{"compound": "Sc3Fe2Ge4", "space_group": "P-1", "method": "r²SCAN", "mean Bader charge on scandium atoms [e]": 1.53, "mean Bader charge on iron atoms [e]": -0.07, "mean Bader charge on germanium atoms [e]": -1.11}
{"compound": "CaYPtGa", "space_group": "Amm2", "method": "r²SCAN", "mean Bader charge on calcium atoms [e]": 1.34, "mean Bader charge on yttrium atoms [e]": 1.65, "mean Bader charge on platinum atoms [e]": -2.05, "mean Bader charge on gallium atoms [e]": -0.94}
{"compound": "CoNiZnGe", "space_group": "F-43m", "method": "r²SCAN", "mean Bader charge on cobalt atoms [e]": -0.05, "mean Bader charge on nickel atoms [e]": -0.24, "mean Bader charge on zinc atoms [e]": 0.35, "mean Bader charge on germanium atoms [e]": -0.06}
{"compound": "RbU2O6", "space_group": "Imma", "method": "r2SCAN+U", "mean Bader charge on rubidium atoms [e]": 0.93, "mean Bader charge on uranium atoms [e]": 2.97, "mean Bader charge on oxygen atoms [e]": -1.15}
{"compound": "KAu2UI8", "space_group": "P-1", "method": "r2SCAN+rVV10", "mean Bader charge on potassium atoms [e]": 0.83, "mean Bader charge on gold atoms [e]": -0.02, "mean Bader charge on uranium atoms [e]": 1.95, "mean Bader charge on iodine atoms [e]": -0.34}
{"compound": "Y4SiSbTe2", "space_group": "P2/m", "method": "r2SCAN+rVV10", "mean Bader charge on yttrium atoms [e]": 1.72, "mean Bader charge on silicon atoms [e]": -2.18, "mean Bader charge on antimony atoms [e]": -1.82, "mean Bader charge on tellurium atoms [e]": -1.43}
{"compound": "LaNiAl4", "space_group": "Cmcm", "method": "r²SCAN", "mean Bader charge on lanthanum atoms [e]": 1.19, "mean Bader charge on nickel atoms [e]": -3.37, "mean Bader charge on aluminum atoms [e]": 0.55}
{"compound": "CaPtSi", "space_group": "Pnma", "method": "r²SCAN", "mean Bader charge on calcium atoms [e]": 1.38, "mean Bader charge on platinum atoms [e]": -1.63, "mean Bader charge on silicon atoms [e]": 0.25}
{"compound": "K4GeSiSe6", "space_group": "P1", "method": "r2SCAN+rVV10", "mean Bader charge on potassium atoms [e]": 0.82, "mean Bader charge on germanium atoms [e]": 1.04, "mean Bader charge on silicon atoms [e]": 2.22, "mean Bader charge on selenium atoms [e]": -1.09}
{"compound": "lanthanum oxide iodide (LaOI)", "space_group": "P4/nmm", "method": "r2SCAN+rVV10", "mean Bader charge on lanthanum atoms [e]": 2.06, "mean Bader charge on oxygen atoms [e]": -1.35, "mean Bader charge on iodine atoms [e]": -0.71}
{"compound": "Ba4AgI5", "space_group": "Immm", "method": "r2SCAN+rVV10", "mean Bader charge on silver atoms [e]": -1.51, "mean Bader charge on barium atoms [e]": 1.37, "mean Bader charge on iodine atoms [e]": -0.80}
{"compound": "CuZn2AlTe4", "space_group": "I-42m", "method": "r2SCAN+rVV10", "mean Bader charge on copper atoms [e]": 0.22, "mean Bader charge on zinc atoms [e]": 0.58, "mean Bader charge on aluminum atoms [e]": 1.99, "mean Bader charge on tellurium atoms [e]": -0.84}
{"compound": "Cs2VBr4Cl2", "space_group": "Fmmm", "method": "r2SCAN+U+rVV10", "mean Bader charge on cesium atoms [e]": 0.86, "mean Bader charge on vanadium atoms [e]": 1.83, "mean Bader charge on bromine atoms [e]": -0.58, "mean Bader charge on chlorine atoms [e]": -0.62}
{"compound": "ZrNiSb", "space_group": "P-6m2", "method": "r²SCAN", "mean Bader charge on zirconium atoms [e]": 1.56, "mean Bader charge on nickel atoms [e]": -0.75, "mean Bader charge on antimony atoms [e]": -0.82}
{"compound": "Y4Zn2S", "space_group": "C2/m", "method": "r²SCAN", "mean Bader charge on yttrium atoms [e]": 1.38, "mean Bader charge on zinc atoms [e]": -1.85, "mean Bader charge on sulfur atoms [e]": -1.82}
{"compound": "C24H20O10S2", "space_group": "P-1", "method": "r2SCAN+rVV10", "mean Bader charge on carbon atoms [e]": 0.09, "mean Bader charge on hydrogen atoms [e]": 0.21, "mean Bader charge on oxygen atoms [e]": -1.33, "mean Bader charge on sulfur atoms [e]": 3.40}